Simulation summary

According to DFT (r2SCAN), Ir3 Mn1 Tb2 (#194) has a crystallographic density Dx of 14.78 g/cm3, a decomposition energy (negative if stable) of 16 meV per atom and a DOS at the Fermi level of 0.65 per eV per atom.
According to HSE06 with spin-orbit coupling where it matters, averaged at 300 K, over all directions, ordered MgSn0.5Si0.5As2 (#82) has an average hole effective mass (HSE06) of 0.59 m0.
According to DFT (r2SCAN), Ag1 Gd2 In3 (#25) has a computed bandgap of 0.00 eV.
At the DFT (r2SCAN) level, A15 niobium metal shows an E_f of 0.10 eV per atom.
According to DFT (r2SCAN), the (113) surface of Li2Mg2Ag5 (P-1) has a work function of 3.66 eV.
At the r2SCAN+rVV10 level, Ga2AlSb3 (I-4m2) shows a compression modulus of 56 GPa.
According to DFT (r2SCAN), the (010) surface of Ca2CrWO6 (P21/c) has an ionization energy of 4.44 eV.
According to DFT (r2SCAN), the (001) surface of Mn6Co5Ga (Cmmm) has a surface energy of 2.00 J/m².
According to r2SCAN+U, La4 O12 Ti3 (#148) has an E_f of -3.68 eV per atom.
At the r2SCAN+rVV10 level, Se5 Sn1 Tl2 (111) (#140) shows a surface energy of 0.41 J/m².
According to hybrid DFT (HSE06), Ba1 O9 Sn3 Sr2 (#5) has a computed minimum direct energy gap of 3.31 eV, a computed fundamental gap including spin–orbit effects of 3.25 eV, a crystallographic density Dx of 6.67 g/cm3 and a decomposition energy (negative if stable) of 11 meV per atom.
At the DD-RSH-CAM level, LiBeBO3 (P-1) shows a computed Eg^dir − Eg (DD-RSH-CAM) of 0.16 eV.